bimolecular gas-phase exchange GeCl4 + SiF4 → GeCl3F + SiClF3 by ωB97X-D3(BJ) => distance between the Ge and Cl atoms of the reacting bond in the first reactant 2.11 Å, Mayer's bond order for the reacting germanium-chlorine bond in the first-listed reactant 1.12, first reactant's Hirshfeld charge on germanium 0.42 e, reacting Si-F bond distance in reactant 2 1.57 Å, Mayer bond order of the reacting Si-F bond in the second reactant 1.20, Hirshfeld charge on Si in the second reactant 0.69 e